Computed values

SrPdSb (space group I41md), (100) surface, 11.2 Å film | LDA (remark: doubtful: it includes the strain energy of another functional's geometry) | surface formation energy: 1.0 J m-2